crystal; symmetry; case; functional; remark; result
MgZnO2; Pmmn; -; DFT (r2SCAN); -; longest Mg bond length in the first coordination shell 2.116 Å
Hf2ZrSnSe4S4; C2/m; -; rVV10; -; formation energy -1.17 eV/atom
Pd2B; I4/mcm; -; PBEsol+DMFT; -; "largest long-lived d-shell local moment in the paramagnetic state 0.015 μ_B; largest unscreened (instantaneous) d-shell local moment 0.811 μ_B; quasiparticle mass enhancement 1/Z 1.041"
TiNiP; P6_3/mmc; -; SCAN; -; formation energy -1.00 eV/atom
HfTaCS; P-6m2; -; PET-MAD-S 1.6 (machine-learned potential); -; mean atomic volume 14.2 Å^3/atom
ScZrInGa; P4mm; -; TPSS; doubtful; avg. Fermi velocity vF 2.492 10⁵ m/s
CsRbSn2O3; R-3m; at 6 GPa; QSGW; -; calculated smallest valence-to-conduction band gap at the same k-point 2.015 eV
AlPbP; R3m; -; SevenNet-0 (machine-learned potential); -; softest optical mode frequency at q = 0 (negative if unstable) 29.83 cm-1
BaRuCoAs2; I-4m2; -; DFT-PBEsol; without LO-TO splitting; highest phonon wavenumber at q = 0 (without LO–TO splitting) 306 cm-1
MgCd3Te4; Pmm2; -; DFT-PBEsol; -; formation energy -0.49 eV/atom
half-Heusler TiIrAs; -; (001) in-plane biaxial strain of +1%; vdW-DF-C09; -; calculated Eg 0.87 eV
BaPt2As; I-42d; [110] axis strained uniaxially by -1%; hybrid DFT (HSE06); -; mean atomic volume 27.6 Å^3/atom